Calculated properties

Mg2CaAs2O8 [P-3] | HSE06 (remark: without LO-TO splitting) | maximum zone-center phonon frequency (no LO-TO splitting): 1029 1/cm
TaCu5Al4 [P4/mmm], on the lattice of TaRu5Al4 | PET-OMat-S (machine-learned potential) (remark: without LO-TO splitting) | maximum zone-center phonon frequency (no LO-TO splitting): 300 1/cm
Al3InP3As [P3m1] | HSE06 (remark: without LO-TO splitting) | maximum zone-center phonon frequency (no LO-TO splitting): 460 1/cm
Ga2In2AsSb3 [R3m] | PBEsol (remark: without LO-TO splitting) | maximum zone-center phonon frequency (no LO-TO splitting): 213 1/cm